{"compound": "trigonal Ga4 In2 P3 Sb3", "space_group": "#156", "method": "r²SCAN", "lattice constant a [Å]": 4.208, "lattice constant c [Å]": 20.59, "density [g/cm³]": 5.085, "mean distance to the nearest neighbour [Å]": 2.478}